DFT results

Task: estimate the r²SCAN+rVV10 result for K3 Np1 S6 Y2 (space group C2/m).
Answer: m_e* (3° from [100]) 0.55 m0, electron effective mass m_e* along the b direction 0.56 m0 and m_e* at 3° from the ab-plane normal 0.74 m0

Q: What does r²SCAN+U give for Fe1 K1 Na4 O4 (space group Pbca)?
A: The a-axis electron effective mass is 0.52 m0, the effective mass of electrons along the crystallographic c axis is 0.53 m0 and the electron effective mass m_e* along the b direction is 0.54 m0.

Task: estimate the r2SCAN result for Li8 P2 Se1 (space group Immm).
Answer: a-axis electron effective mass 0.41 m0, electron effective mass m_e* along the b direction 0.42 m0 and effective mass of electrons along the crystallographic c axis 0.48 m0

Q: What does r2SCAN give for As4 Ca3 Si1 (space group Pnma)?
A: The a-axis electron effective mass is 1.1 m0, the electron effective mass m_e* along the b direction is 1.5 m0 and the effective mass of electrons along the crystallographic c axis is 2.8 m0.

Q: What does r²SCAN+rVV10 give for Cd5Ga2Se8 (space group I-4m2)?
A: The electron eff. mass (ab plane) is 0.13 m0 and the effective mass of electrons along the crystallographic c axis is 0.15 m0.

Q: What does r²SCAN+rVV10 give for C10H9N3O4 (space group P-1)?
A: The m_e* (5° from [100]) is 3.4 m0 and the effective mass of electrons (18° from the normal to the a–c plane) is 12 m0.

Q: What does r²SCAN+rVV10 give for O3 Pd1 Te1 (space group C2/m)?
A: The m_e* (4° from a*) is 0.58 m0, the electron effective mass m_e* along the b direction is 1.7 m0 and the effective mass m_n* for electrons 4° away from the c axis is 2.2 m0.

Q: What does r²SCAN+rVV10 give for C4H8BrNO2 (space group P212121)?
A: The electron effective mass m_e* along the b direction is 2.2 m0, the a-axis electron effective mass is 10 m0 and the effective mass of electrons along the crystallographic c axis is 15 m0.

Q: What does r2SCAN give for Ga1 Mg1 N1 O1 (space group Pca21)?
A: The effective mass of electrons along the crystallographic c axis is 0.25 m0, the electron effective mass m_e* along the b direction is 0.27 m0 and the a-axis electron effective mass is 0.27 m0.

Task: estimate the r2SCAN result for Cu3 Mn1 S2 Se2 (space group Cmm2).
Answer: effective mass of electrons along the crystallographic c axis 2.0 m0, electron effective mass m_e* along the b direction 3.2 m0 and a-axis electron effective mass 3.4 m0

Q: What does r²SCAN+rVV10 give for KNa3U2Se6 (space group C2/m)?
A: The electron effective mass m_e* along the b direction is 5.9 m0 and the conduction-band effective mass at 17° from [101] is 49 m0.

Q: What does r2SCAN give for Cs2Li2CdF6 (space group C2/m)?
A: The m_e* at 4° from the ab-plane normal is 0.52 m0, the electron effective mass m_e* along the b direction is 0.62 m0 and the m_e* (4° from [100]) is 0.64 m0.

Task: estimate the r2SCAN result for thallium(I) metaphosphate (space group P-421c).
Answer: electron eff. mass (ab plane) 0.83 m0 and effective mass of electrons along the crystallographic c axis 0.53 m0

Q: What does r²SCAN+rVV10 give for Cl2 Cs2 F2 Hg1 (space group I4/mmm)?
A: The electron eff. mass (ab plane) is 0.75 m0 and the effective mass of electrons along the crystallographic c axis is 0.40 m0.

Q: What does r2SCAN give for TbY3S6 (space group P21/m)?
A: The electron effective mass m_e* along the b direction is 0.43 m0, the effective electron mass along c* is 0.95 m0 and the a-axis electron effective mass is 2.0 m0.

Task: estimate the r2SCAN result for O8 Sr1 Ti1 V2 (space group P-3m1).
Answer: electron eff. mass (ab plane) 1.1 m0 and effective mass of electrons along the crystallographic c axis 3.3 m0

Q: What does r²SCAN+U+rVV10 give for Al2 Br6 I2 Ti1 (space group C2/m)?
A: The conduction-band effective mass at 16° from [101] is 19 m0.

Q: What does r²SCAN+U give for NaCr2MoF8 (space group C2/m)?
A: The electron effective mass m_e* along the b direction is 1.2 m0, the m_e* at 2° from the ab-plane normal is 7.2 m0 and the m_e* (2° from [100]) is 19 m0.

Task: estimate the r²SCAN+rVV10 result for Cl8 K3 Pb2 (space group P-1).
Answer: effective mass m_n* for electrons 4° away from the c axis 8.6 m0, conduction-band effective mass at 3° from [1−10] 10 m0 and conduction-band effective mass at 3° from [11−1] 47 m0

Q: What does r2SCAN give for Ca1 O3 (space group Aea2)?
A: The electron effective mass m_e* along the b direction is 0.94 m0, the a-axis electron effective mass is 2.0 m0 and the effective mass of electrons along the crystallographic c axis is 2.4 m0.

Q: What does r²SCAN+rVV10 give for Rb1 S3 V1 (space group Cmc21)?
A: The a-axis electron effective mass is 1.1 m0 and the effective mass of electrons along the crystallographic c axis is 4.3 m0.

Q: What does r²SCAN+rVV10 give for Bi2 Se6 Tl3 Y1 (space group C2/m)?
A: The conduction-band effective mass at 12° from [10−1] is 0.16 m0, the electron effective mass m_e* along the b direction is 0.32 m0 and the conduction-band effective mass at 17° from [101] is 0.40 m0.

Q: What does r²SCAN+rVV10 give for C24H24N6O8S2Zn (space group P-1)?
A: The conduction-band effective mass at 10° from [101] is 3.2 m0, the m_e* (30° from [100]) is 9.4 m0 and the conduction-band effective mass at 18° from [110] is 13 m0.

Q: What does r2SCAN give for F12 Ga3 K2 Na1 (space group R-3m)?
A: The electron eff. mass (ab plane) is 0.55 m0 and the effective mass of electrons along the crystallographic c axis is 0.63 m0.